crystal  case  functional  remark  work function (WF) of the surface with the adsorbed species [eV]
0.25 ML O(hcp)/Ru(0001)-(2×2)  intact adsorbed MgCp2, areal coverage of 0.99 per square nanometer  r²SCAN on r²SCAN+rVV10 geometries  partly dissociated, with a bond stretched by over 18%  4.22